* MnSeTe, sheet, two layers, turned 180°, Se over Se: r2SCAN+rVV10 (remark: doubtful) work function 4.79 eV